{"formula": "BaMn2O8", "sg": "P-3m1", "xc": "HLE17", "computed bandgap [eV]": 1.73}
{"formula": "In3NAs2", "sg": "P3m1", "case": "at 1 GPa", "xc": "SCAN+rVV10", "computed bandgap [eV]": 0.00}
{"formula": "C28H14O6", "sg": "P2_1/c", "xc": "r²SCAN+D3(BJ)", "computed bandgap [eV]": 0.52}
{"formula": "C4H7I2NS2", "sg": "Cc", "case": "at 5 GPa", "xc": "HISS", "computed bandgap [eV]": 3.61}
{"formula": "Be1 Cd1 Hg4 Te8 Zn2", "sg": "Cm", "case": "at 2 GPa", "xc": "DFT-r2SCAN", "remark": "doubtful", "computed bandgap [eV]": 0.46}
{"formula": "ordered PbZnS1.75Se0.25", "sg": "P3m1", "xc": "r²SCANh", "remark": "doubtful: so small a gap may close between the k-points", "computed bandgap [eV]": 0.06}
{"formula": "C6H8Al2O4", "sg": "P-1", "case": "+1% uniaxial deformation along [001]", "xc": "B1WC", "computed bandgap [eV]": 3.86}
{"formula": "CoNi", "sg": "Pmma", "case": "at 20 GPa", "xc": "DFT (LDA)", "computed bandgap [eV]": 0.00}
{"formula": "Co1 Ge4 Ni4 Ru2", "sg": "P3m1", "xc": "DFT-HSE06", "computed bandgap [eV]": 0.00}
{"formula": "Bi1 Co1 In1 Ni3", "sg": "P-6m2", "xc": "HISS+SOC", "computed bandgap [eV]": 0.00}
{"formula": "ordered CsAlSe1.5S0.5", "sg": "Pm", "xc": "DFT-HSE06", "computed bandgap [eV]": 3.92}
{"formula": "indium fluoride", "sg": "R-3c", "xc": "optB88-vdW", "computed bandgap [eV]": 4.32, "measured": "band gap = 8.2 eV"}
{"formula": "NaLaSi2O6", "sg": "P4/mmm", "xc": "HSEsol", "computed bandgap [eV]": 4.93}
{"formula": "Ge3Bi2Te6", "sg": "R3m", "case": "+1.5% uniaxial strain along [11-20]", "xc": "DFT-HSE06", "computed bandgap [eV]": 0.00, "measured": "unstrained Ge3Bi2Te6 (R-3m): band gap = 0.24 eV (0 K)"}
{"formula": "Ge1 Sb1 Te3", "sg": "P2_1/m", "case": "[010], [100] shear strain component = +1.5%", "xc": "r²SCAN+rVV10", "computed bandgap [eV]": 0.00}
{"formula": "O7 Sc2 Sn2", "sg": "C2/m", "xc": "DFT-r2SCAN", "computed bandgap [eV]": 3.49}
{"formula": "Ga1 Gd4 Hg2 Pt1", "sg": "Pmmm", "xc": "DFT-HSE06", "computed bandgap [eV]": 0.00}
{"formula": "Pb4 S4 Sn1 Te1", "sg": "I4mm", "case": "+1% uniaxial deformation along [100]", "xc": "DFT-HSE06", "computed bandgap [eV]": 0.82}
{"formula": "C2H6N10S2", "sg": "P-1", "case": "biaxially strained by -1% in the (001) plane", "xc": "PBE0-1/3", "computed bandgap [eV]": 4.79}
{"formula": "Ti2WPt3", "sg": "P3m1", "xc": "PBEsol+DMFT", "computed bandgap [eV]": 0.00}
{"formula": "Cr1 Nb1 O3", "sg": "R-3c", "xc": "DFT-r2SCAN", "computed bandgap [eV]": 0.00}
{"formula": "Ga1 Pd4 Pt4", "sg": "I4/mmm", "case": "at the lattice parameters of Pt4Ni4Ga", "xc": "HSEsol", "computed bandgap [eV]": 0.00}
{"formula": "molybdenum mononitride", "sg": "P6_3/mmc", "case": "[0001], [11-20] shear strain component = +1.5%", "xc": "DFT-PBEsol", "computed bandgap [eV]": 0.00, "measured": "unstrained MoN (hexagonal, ordered, P63mc): band gap = 0 eV (a metal, no gap)"}
{"formula": "Pd4 Pt1 Se1", "sg": "C2/m", "xc": "DFT-HSE06", "computed bandgap [eV]": 0.00}